DFT results

vdW-DF2 gives HfI4 adsorbed on W(110), with half a layer of O in threefold hollows (2×1) (coverage 0.88 per nm², intact) a minimum Hf-O distance between adsorbate Hf and surface O of 2.10 Å.
ωB97M-V//ωB97X-D3(BJ) predicts that the dissociation of gaseous ZrCl2Br2⁺ into ZrCl2Br and Br⁺ (remark: not checked against measurements) has a reaction energy for dissociation at 0 K of 5.34 eV.
r2SCAN+rVV10 gives nonpolar orthorhombic Pbcn HfO2 co-doped with 12.5 cat.% Al and 6.25 cat.% Ce and charge-compensated by vacancies on 3.12% of the oxygen sites (stress-free, one quasi-random Hf26Al4Ce2O62 cell) (remark: not checked against measurements) an energy referenced to the polar Pca21 structure of 47.5 meV per formula unit.
r2SCAN+rVV10 gives bare β-Si3N4(0001) (remark: the surface is metastable, as it has a lower form; a thin slab's edges, which may be those of its other face) a valence band maximum relative to vacuum of -6.19 eV and an E_CBM (vs. vacuum) of -3.35 eV.
HSE06 on r2SCAN geometries predicts that an H atom (of a hydroxyl; nearest O at 0.970 and 2.25 Å; its O has Zn at 1.97 Å (which has 4 O), In at 2.14 Å (5 O)) at interstitial H (charge +1; as a hydroxyl; nearest metals Zn at 2.5 Å, Zn at 2.5 Å, In at 2.7 Å, Ga at 2.9 Å and Zn at 3.0 Å) in amorphous oxide with a metal composition of In:Ga:Zn = 1:3:6 (remark: such values missed their lab check, which had only other elements; a learned potential made the glass; the structure isn't a minimum in HSE06) has a ²H quadrupole coupling C_Q (eQV_zz/h) of 0.287 MHz and a quadrupole asymmetry parameter η of 0.09.
rev-vdW-DF2 predicts that the (331) surface of PtAl2 (space group No. 225) (outer planes as cut: Al/Pt/Al/Al at depths of 0.0/0.3/0.7/1.4 Å) (remark: not checked against measurements) has a specific surface energy of 1.5 J m-2.
harmonic transition-state theory on RPBE//rev-vdW-DF2 gives surface decomposition of Si3H8* to SiH3SiH2SiH2* + H* on the Si termination of tetragonal-phase WSi2(112) (remark: the reactant is unbound in this method, so this means little) a base-10 logarithm of the forward reaction rate constant in s⁻¹ at 200 °C of 7.9, a base-10 logarithm of the forward reaction rate constant in s⁻¹ at 300 °C of 8.5 and a base-10 logarithm of the forward reaction rate constant in s⁻¹ at 400 °C of 8.9.
RPBE//r2SCAN+rVV10 gives the reaction SiH2Cl2(g) → SiH2Cl* + Cl* (dissociative adsorption) at two neighbouring top atoms (bare Si and bare Si) on Si(111) surface with its remaining dangling bonds terminated by H (1.15 nm² cell) (remark: not checked against measurements) an adsorption energy before reaction (negative if bound) of 0.18 eV and an energy of reaction, from isolated reactants to product of -1.84 eV.
harmonic transition-state theory on rev-vdW-DF2 predicts that the reaction AlBr3* → AlBr2* + Br* on Al-terminated Al3Ti(110) (remark: this method missed its lab check on barriers) has a base-10 logarithm of the forward reaction rate constant in s⁻¹ at 200 °C of 11.6, a base-10 logarithm of the forward reaction rate constant in s⁻¹ at 300 °C of 11.7, a base-10 logarithm of the forward reaction rate constant in s⁻¹ at 400 °C of 11.9, a log10 of the reverse reaction rate per site in s⁻¹ at unit coverages and 300 °C of 11.9 and a reactive sticking coefficient at 300 °C (log10) of 0.0.
r2SCAN gives a defect pair of carbon substituting for oxygen and fluorine substituting for oxygen in bixbyite In2O3 (space group No. 206) (charge +1) (remark: such values missed their lab check, which had only other elements) an initial-state shift in In 3d core-electron binding energy (ΔCEBE) from its perfect-crystal value, for a single atom 3.7 Å from the defect center of 0.33 eV and an initial-state shift in In 3d core-electron binding energy (ΔCEBE) from its perfect-crystal value, for a single atom 5.6 Å from the defect center of 0.60 eV.
HSE06 gives zinc substituting for gallium in monoclinic Ga2O3 (in its lowest form at each charge) (remark: not checked against measurements) a charge-state -1 relaxation volume, Fermi level pinned to the valence band edge of 4.2 Å³, a relaxation volume ΔV_rel of the -1 charge state, Fermi energy at the conduction band edge of -3.2 Å³, a dE_f/dε_∥ ((001) biaxial strain, tension positive, charge state -1, EF = E_VBM) of -73 meV/% and a ∂E_form/∂ε for [100] uniaxial loading with free lateral relaxation, tensile strain positive, charge -1, Fermi energy at the VBM of -17 meV/%.
r2SCAN gives an Ru atom inserted into amorphous Ti38B25N37 (relaxed from the largest voids, mean over sites) (remark: not checked against measurements; a learned potential made the glass) an E_sol (ref. bulk Ru) of 0.57 eV.
r2SCAN+rVV10 predicts that wurtzite Al0.67Sc0.33N with Mg on 8.33% of the cation sites and Ti on 8.33% of the cation sites (stress-free, one quasi-random Al24Sc16Ti4Mg4N48 cell) has an Al effective coordination number of 3.9, an average length of bonds to Al of 1.905 Å, a Sc effective coordination number of 4.0, an average length of bonds to Sc of 2.082 Å, a Ti effective coordination number of 3.9 and an average length of bonds to Ti of 1.935 Å.
RPBE//rev-vdW-DF2 gives the elementary step cyclo[CH2CH2CH2CH2CH2CH2]* → cyclo[CH2CH2CH2CH2CH2CH]* + H* on the Ru(0001) surface an apparent activation barrier, referenced to the gas-phase reactant of 1.39 eV.
LC-ωPBE-D3(BJ)/SMD//B3LYP-D4 predicts that the Ge-H cleavage reaction between the OH⁻ anion and SiGe in aqueous media (cluster model: Ge(SiH3)F2-H) (3 further explicit waters, etchant at 1 mol/L, an alternative to the lowest path found, associative path) (remark: this method missed its lab check; rough, as a constrained structure stands in for a saddle; ωB97M-V's barriers for Ge and SiGe are far above those from measured etch rates) has an overall free-energy barrier ΔG‡ (25 °C, largest climb from the reactants or any earlier minimum) of 138.7 kJ mol⁻¹.
HSE06 gives Co_Mo in free-standing monolayer 2H-MoTe2 (remark: may be a broken-symmetry spin state; such sites, shapes and spins missed their lab check) a spin magnetic moment per supercell, charge state +2 of 1 μ_B, a spin magnetic moment per supercell, charge state 0 of 3 μ_B and a spin magnetic moment per supercell, charge state -2 of 1 μ_B.